First-principles data

amorphous In-Ga-Zn-O (In:Ga:Zn = 1:4:1), Ga atom (neighbours O at 1.86, 1.88 and 1.89 Å; nearest metal Zn at 2.90 Å; 4.66 Å from the defect) with the most spin in its sphere at an O vacancy holding one H (charge 0; as H on metal; the missing O was bonded to 1 In and 3 Ga; nearest metals Ga at 1.8 Å, Ga at 2.0 Å, Ga at 2.4 Å, In at 2.5 Å and Ga at 3.3 Å) by LAK on r2SCAN geometries (remark: not checked against measurements; a learned potential made the glass; the isotropic part lacks core polarization; this form is never the stable one in HSE06) → isotropic ⁶⁹Ga hyperfine coupling 2452 MHz, principal ⁶⁹Ga hyperfine value (smallest in size) 2374 MHz, principal ⁶⁹Ga hyperfine value (middle in size) 2376 MHz, principal ⁶⁹Ga hyperfine value (largest in size) 2606 MHz
Ruddlesden-Popper-type Ba3Ti2O7, I4/mmm film, (001) orientation, biaxial strain of -2%, a ≤ b along the ideal Ruddlesden-Popper axes by DFT (PBEsol) (remark: not checked against measurements) → lattice constant a 3.915 Å, lattice constant b 3.915 Å, lattice constant c 21.424 Å, volume per formula unit 164.16 Å³, mean bond angle at the anions that join octahedra 179.4 degrees
hydroxylated monoclinic HfO2(001), with 7.6 bridging OH per nm², Hf atom (in Cl3Hf; bonded to 3 Cl, and to 3 O of the surface) of the adsorbed product of the step O-H* + HfCl4 → O-HfCl3* + HCl, coverage 0.95 per nm² by HSE06 ΔSCF on r2SCAN+rVV10 geometries (remark: its lab check passed, but had no case like this; the product may have lower forms; less sure for a transition metal in a compound) → core-level Hf 4f7/2 binding-energy shift (relative to the substrate's own line) 0.56 eV
monoclinic Ga2O3, Cr at the Ga position (Cr(Ga)), charge 0, spin 3/2, on the Ga site with 6 O at a mean 2.00 Å, about Cs symmetry, nucleus: Ga with 4 O at 1.83 to 1.87 Å, 3.34 Å from the atom with the most spin, mean of 2 alike by hybrid DFT (HSE06) → quadrupole coupling eQVzz/h of ⁶⁹Ga 15.4 MHz, field-gradient asymmetry η 0.58, net spin on the atom (in its Voronoi cell) 0.002 electrons, net s spin on the atom (in its PAW sphere) 0.001 electrons, net p spin on the atom (in its PAW sphere) 0.001 electrons
gas-phase dissociative electron attachment e⁻ + GaCl2(OtBu) → GaCl2 + OtBu⁻ by ωB97M-V//ωB97X-D3(BJ) (remark: not checked against measurements) → thermochemical threshold energy at 0 K 1.94 eV
Y-substituted GaN in the layered hexagonal phase, kept flat, with Y at 50% cation-site occupancy, 0 GPa, Ga24Y24N48 quasirandom supercell, single configuration by DFT (PBEsol) (remark: the same calculation in HSE06 missed its lab check) → calculated band gap (counting any defect levels) 1.16 eV
gas-phase dissociative electron attachment e⁻ + SiMe3(NH2) → SiMe3⁻ + NH2 by r2SCAN-D4//ωB97X-D3(BJ) (remark: not checked against measurements) → thermochemical threshold energy at 0 K 3.66 eV
amorphous InGaZnO4, O atom (bonded to 1 In, 1 Ga and 1 Zn; to 2 In, 1 Ga and 1 Zn without the defect; 1.71 Å from the defect) at interstitial H (charge -1; as a hydroxyl; nearest metals Zn at 2.4 Å, Zn at 2.5 Å, Zn at 2.6 Å, In at 2.6 Å and Ga at 2.8 Å) by DFT (r2SCAN) (remark: such values missed their lab check; a learned potential made the glass; it may ionize in a larger cell; metals trap two of the electrons, and in HSE06 such forms are almost never as stable as charge +1) → quadrupole coupling C_Q of ¹⁷O 3.91 MHz, field-gradient asymmetry η 0.86
clean C54 TiSi2(001) surface, surface Ti atom (bonded to 7 Si, and to N of the adsorbate; 0.1 Å below the adsorbate-free surface's top heavy atom) beside intact adsorbed N2, adsorbed at an areal density of 0.64/nm² by r2SCAN+rVV10 (remark: the thin slab distorts; the surface is metastable, as it has a lower form; a bond of the surface opens) → shortest bond length Ti-Si 2.51 Å, longest bond length Ti-Si 3.10 Å, bond length Ti-N (to the adsorbate) 2.05 Å
Ru/a-Al2O3/Ru junction with (0001)-oriented electrodes, O atom (bonded to 4 Al at 1.91 to 1.98 Å; 4.7 Å into the amorphous Al2O3 from the electrode's outer plane) in a stack by DFT (r2SCAN) (remark: one small model of the interface; the stack has a lower, rebuilt form) → Bader charge of O (ground state) -1.73 e, gain of electrons on the atom with a core hole (in the bands within about 1 eV of the Fermi level) 0.00
the gas-phase ion-pair formation e⁻ + GaFI → GaF⁺ + I⁻ + e⁻ by PBE0-D3(BJ)//ωB97X-D3(BJ) (remark: not checked against measurements) → thermochemical threshold energy at 0 K 8.41 eV
rutile SnO2, Mo at the Sn position (Mo(Sn)) by DFT (r2SCAN) (remark: the spin is unsure) → unpaired electrons (charge +2) 0.0, unpaired electrons (charge +1) 1, local moment on the Mo atom (charge +1, in its PAW sphere) 0.89 μB
reaction CH3C(O)OOH + SiF2(SiH3)2 → CH3COOH + SiF2(SiH3)(OSiH3) in aqueous solution, undissociated species, c = 1 mol/L, pure H2O as implicit solvent only by ωB97M-V/C-PCM//B3LYP-D4 (remark: checked against only a few measurements) → Gibbs energy of reaction at 25 °C -553.8 kJ/mol
amorphous In-Ga-Zn-O (In:Ga:Zn = 2:1:2), O atom (bonded to 1 In, 1 Ga and 2 Zn; 3.68 Å from the defect) at an O vacancy holding one H (charge +1; as H on metal; the missing O was bonded to 2 Ga and 1 Zn; nearest metals Ga at 1.8 Å, Zn at 2.1 Å, Ga at 2.3 Å, Zn at 2.9 Å and In at 3.2 Å) by DFT (r2SCAN) (remark: not checked against measurements; a learned potential made the glass; without the cell's charged background, about 0.2 eV higher per unit of positive charge; with the core hole its sign may differ) → initial-state O 1s binding-energy shift (relative to its element's mean in the defect-free film) 0.02 eV, initial-state O 1s binding-energy shift (relative to the same atom without the defect) -0.03 eV
the gas-phase dissociation MoOCl4 → MoOCl3 + Cl by r2SCAN-D4//ωB97X-D3(BJ) (remark: not checked against measurements) → bond dissociation energy at 0 K 2.33 eV
diamond cubic Si, interstitial Os atom (Os(i)), charge +1, spin 1/2, about D2d symmetry, nucleus: Si with 4 Si at 2.35 to 2.36 Å, 4.53 Å from the atom with the most spin, mean of 4 alike by PBEsol on HSE06 geometries (remark: sensitive to the k-mesh) → net spin on the atom (in its Voronoi cell) 0.015 electrons
amorphous Ga-Zn mixed oxide with a molar Ga-to-Zn ratio of 5:1, Zn atom (bonded to 4 O; to 5 O without the defect; 3.15 Å from the defect) at interstitial H (charge -1; as H on metal; nearest metals Ga at 1.6 Å, Ga at 2.4 Å, Ga at 2.9 Å, Ga at 3.0 Å and Zn at 3.1 Å) by LAK on r2SCAN geometries (remark: such values missed their lab check; a learned potential made the glass; usually not the lowest form at this charge) → quadrupole coupling C_Q of ⁶⁷Zn 18.3 MHz
gaseous MeN=CH2⁺, doublet, cation of: N-methylmethanimine by ωB97X-D3(BJ) → zero-point energy 1.790 eV, lowest harmonic wavenumber 132 cm-1, highest harmonic wavenumber 3182 cm-1
amorphous SiO2 with 4.1 OH per nm², etch step (*O)3Si(OH) + HCOOH(g) → (*O)2Si(OCHO)(OH) + *OH (HCOOH breaking the Si-O back bond), at the Si that starts bonded to O at 1.59, O at 1.62, O at 1.64 and O at 1.65 Å, whose 1.62 Å bond breaks, 1.45 nm² cell by r2SCAN+rVV10 (remark: one patch of a glass that a learned potential made; one site of one small amorphous model; the saddle may be that of another motion; the surface is metastable, as it has a lower form; charges from the smooth valence density) → Bader charge of the reacting Si atom at the transition state 3.23 e, Bader charge of the reacting H atom at the transition state 0.67 e
clean (110) surface of tungsten, reaction Hf(MeCp)2Me(OMe) → Hf(MeCp)2(OMe)* + Me* (Hf(MeCp)2Me(OMe) = methoxo(methyl)bis(methylcyclopentadienyl)hafnium) at a full inhibitor layer of (dimethylamino)trimethylsilane (bound by SiMe3(NMe2) → SiC5H14N* + ½ H2; 2.0 per nm²), less one molecule per cell,, supercell area 1.48 nm², p_gas = 10 Pa by transition-state theory on optB88-vdW//r2SCAN+rVV10 (remark: not checked against measurements; from a constrained structure, not a true saddle; with estimated vibrations) → Arrhenius activation energy of the reaction from the adsorbed state (250 °C) 0.38 eV, log10 of the rate constant of the reaction from the adsorbed state in s⁻¹ (250 °C) 9.4, log10 of the reverse rate constant in s⁻¹ (250 °C) 9.3, log10 of the forward rate per site in s⁻¹, ignoring the reverse reaction (250 °C) 4.1
gas-phase electron-impact dissociative ionization TaO2I + e⁻ → O⁺ + TaOI + 2e⁻ by B2GP-PLYP-D3(BJ)//ωB97X-D3(BJ) (remark: not checked against measurements; a ground state's spin is unsure) → thermochemical threshold energy at 0 K 20.80 eV
•Si≡Si3 defect near the HfSiO4/Si(001) interface, 0.7 Å below the upper HfSiO4/Si(001) interface (interface 1), in the Si by hybrid DFT (HSE06) (remark: one site in one model) → net spin moment (charge state +1) 0.00 μB, length of the Si atom's shortest bond, to Si (charge state +1) 2.295 Å, intrinsic atomic orbital (IAO) charge of the Si atom (charge state +1) 0.24 e
hydroxylated m-ZrO2(-111) with 4.5 bridging OH/nm², bis(ethylcyclopentadienyl)ruthenium adsorbed on a full inhibitor layer of butanethiol (bound by BuSH + OH* → C4H9S* + H2O; 3.0 per nm²), supercell area 1.33 nm², p_gas = 10 Pa by transition-state theory on HSE06-D3(BJ)//r2SCAN+rVV10 (remark: not checked against measurements; with estimated vibrations) → log10 of the equilibrium fractional coverage by the intact molecule, ignoring reactions (250 °C) -6.4
otherwise hydrogen-terminated 4H-SiC(0001) surface with steps one bilayer high, reaction AlCl3(g) → AlCl2* + Cl* (dissociative adsorption) at two neighbouring atoms of a step's edge (bare C and bare C), 2.62 nm² surface cell by r2SCAN+rVV10 (remark: the saddle covers only a later part of the step) → zero-point correction to the activation barrier (from the start of the path) -0.01 eV, zero-point correction to the transition-state energy (relative to the separated reactants) 0.05 eV